Simulation summary

[MACE-MPA-0 (machine-learned potential)] Br6Cs2Ta (Fm-3m, #225): volume = 38.4 Å³/atom
[DFT (PBEsol)] RbScTe2 (R-3m, #166): elastic Debye temperature = 205.2 K